r²SCAN run on interface model 2 of SiO2 on Si(001), Si dangling bond (backed by three Si, a centre of the Pb family) with added F near the interface, 1.1 Å into the Si from interface 1 (remark: one site in one model; the site was built around H, so may be tight; a lower structure may be missing; not checked against measurements) finished: energy released on binding a free F atom, with the defect in charge state 0 both before and after = 5.59 eV, E_bind (isolated F atom reference, EF = E_VBM(Si), > 0 if bound) = 5.59 eV, energy gained on binding a free fluorine atom when the Fermi level lies at silicon mid-gap = 5.59 eV, Eb vs. free F atom (EF = EC of Si, positive if bound) = 5.56 eV
r²SCAN run on N_O with added F near the a-Al2O3/a-InGaZnO4 interface, 6.5 Å into the amorphous InGaZnO4 from interface 1 (remark: one site in one model; includes a wider rearrangement of the stack; a lower state of another sort isn't counted; an unsure charge correction; its depth differs with its charge; not checked against measurements) finished: energy released on binding a free F atom, with the defect in charge state +5 both before and after = 3.17 eV
r²SCAN run on C on Si's site with added F near the interface of nitrided SiO2 on the polar faces of 4H-SiC, 0.7 Å into the 4H-SiC from interface 1, the Si face, (0001), of 4H-SiC against nitrided SiO2 (remark: one site in one model; not checked against measurements) finished: energy released on binding a free F atom, with the defect in charge state +1 both before and after = 6.11 eV, energy released on binding a free F atom, with the defect in charge state 0 both before and after = 5.01 eV, energy released on binding a free F atom, with the defect in charge state -1 both before and after = 6.41 eV, binding energy relative to an isolated F atom (positive if bound) with the Fermi level at the 4H-SiC valence band maximum = 6.11 eV, binding energy relative to an isolated F atom with the Fermi level at midgap of 4H-SiC (positive = bound) = 5.25 eV, F binding energy relative to the gas-phase atom (positive when bound, electron chemical potential at the 4H-SiC CBM) = 6.41 eV
HISS run on V_O–F complex near the o-Hf0.5Zr0.5O2(100)/a-SiO2 interface, 5.9 Å into the orthorhombic Hf0.5Zr0.5O2 from interface 1 (remark: one site in one model; not checked against measurements) finished: energy released on binding a free F atom, with the defect in charge state +1 both before and after = 7.16 eV, energy released on binding a free F atom, with the defect in charge state 0 both before and after = 5.97 eV, binding energy (positive if bound) relative to a free F atom (Fermi level at the VBM of orthorhombic Hf0.5Zr0.5O2) = 2.92 eV, binding energy (positive if bound) relative to a free F atom (Fermi level at mid-gap of orthorhombic Hf0.5Zr0.5O2) = 6.14 eV, binding energy (positive if bound) relative to a free F atom (Fermi level at the CBM of orthorhombic Hf0.5Zr0.5O2) = 4.83 eV
HISS run on F-decorated V_N near the interface between HfO2 and GaN(0001), 1.5 Å into the GaN from interface 1, the Ga face, (0001), of GaN against HfO2 (remark: one site in one model; the defect moves or rebonds away from this site; includes a wider rearrangement of the stack; its depth differs with its charge; not checked against measurements) finished: energy released on binding a free F atom with the Fermi level at the bottom of the GaN conduction band = 4.20 eV
r²SCAN run on oxygen vacancy with incorporated fluorine near the interface between amorphous La2O3 and the amorphous SiO2 beneath it, 2.4 Å into the amorphous La2O3 from interface 1 (remark: one site in one model; not checked against measurements) finished: energy released on binding a free F atom, with the defect in charge state +1 both before and after = 7.09 eV, energy released on binding a free F atom, with the defect in charge state 0 both before and after = 6.95 eV